{"formula": "β-lutetium pyrosilicate", "xc": "r²SCAN", "mean electron effective mass [m_e]": 0.48}
{"formula": "Fr2AsOF5", "sg": "I4mm", "xc": "r²SCAN", "mean electron effective mass [m_e]": 0.66}
{"formula": "orthorhombic carbon diselenide", "sg": "Cmce", "xc": "LDA", "mean electron effective mass [m_e]": 0.78}
{"formula": "CsRb2BiO4", "sg": "I-42m", "xc": "PBEsol", "mean electron effective mass [m_e]": 0.60}
{"formula": "rhombohedral Mg5SSeTe3", "sg": "R3m", "xc": "PBEsol", "mean electron effective mass [m_e]": 0.20}
{"formula": "monoclinic indium monoselenide", "sg": "C2/m", "case": "-0.5% equibiaxial strain in (100)", "xc": "r²SCAN+D3(BJ)", "remark": "doubtful: it relaxed to a cell whose proportions differ from the given one's by over 8%", "mean electron effective mass [m_e]": 0.25, "experimental value": "unstrained InSe (phase not stated): electron mass = 0.143 m_e"}
{"formula": "monoclinic C10H10F6IN2P", "sg": "C2/m", "case": "-1.5% equibiaxial strain in (100)", "xc": "r²SCAN+D3(BJ)", "remark": "doubtful", "mean electron effective mass [m_e]": 2.37}
{"formula": "monoclinic germanium(IV) bromide", "sg": "C2/c", "case": "under 8 GPa", "xc": "revTPSS", "mean electron effective mass [m_e]": 0.99}
{"formula": "MgGeO3", "sg": "P21/m", "case": "+3% uniaxial strain along [010], other dimensions held", "xc": "LMBJ", "mean electron effective mass [m_e]": 0.52}
{"formula": "monoclinic Ag2ZnSiSSe3", "sg": "Cm", "case": "(001)-plane biaxial strain: +2.4%, cell clamped out of plane", "xc": "r²SCAN", "mean electron effective mass [m_e]": 0.15}
{"formula": "monoclinic Zn4SeTe2S", "sg": "Cm", "case": "uniaxial strain ∥ [001]: +1.6%", "xc": "GLLB-SC", "mean electron effective mass [m_e]": 0.13}
{"formula": "cubic Ba2BiTaO6", "sg": "Fm-3m", "case": "at 10 GPa", "xc": "HSE06", "mean electron effective mass [m_e]": 0.82}
{"formula": "monoclinic Y4Hf3Zr3O18", "sg": "Cm", "case": "under 7.5 GPa", "xc": "r²SCAN", "remark": "doubtful", "mean electron effective mass [m_e]": 0.94}
{"formula": "monoclinic AuSbO2", "sg": "C2/m", "xc": "r²SCAN", "mean electron effective mass [m_e]": 0.71}
{"formula": "triclinic C34H20F4O2", "sg": "P-1", "case": "under 4.5 GPa", "xc": "HISS", "remark": "doubtful", "mean electron effective mass [m_e]": 2.13}
{"formula": "K2ScH5", "sg": "P4/mmm", "xc": "AK13", "remark": "doubtful", "mean electron effective mass [m_e]": 2.61}
{"formula": "CrSeBr", "sg": "C2/m", "case": "on the lattice of CrTeBr", "xc": "r²SCAN+rVV10", "mean electron effective mass [m_e]": 0.60}
{"formula": "tetragonal beta-bismuth trioxide", "case": "+1% equibiaxial strain in (001)", "xc": "SCAN", "mean electron effective mass [m_e]": 0.35}
{"formula": "trigonal Ga3AlTeSe3", "sg": "P3m1", "case": "under 4 GPa", "xc": "HSE06+D3", "mean electron effective mass [m_e]": 0.39}
{"formula": "rhombohedral MnH12TeO9", "sg": "R3", "case": "under 3 GPa", "xc": "mBEEF", "mean electron effective mass [m_e]": 1.83}
{"formula": "triclinic C6H28N6S6Si2", "sg": "P-1", "xc": "LDA", "remark": "doubtful: the cell isn't fully relaxed", "mean electron effective mass [m_e]": 2.12}
{"formula": "tetragonal Ac2HfN2S2", "sg": "I4/mmm", "case": "uniaxial strain ∥ [001]: +1.5%", "xc": "HSE06", "mean electron effective mass [m_e]": 0.39}
{"formula": "triclinic decane", "sg": "P-1", "case": "under 1 GPa", "xc": "HSE06+D3", "remark": "doubtful", "mean electron effective mass [m_e]": 0.82}
{"formula": "monoclinic BiAlB2O6", "sg": "C2", "case": "+2.25% [100]/[010] shear strain", "xc": "PBEsol", "mean electron effective mass [m_e]": 0.86}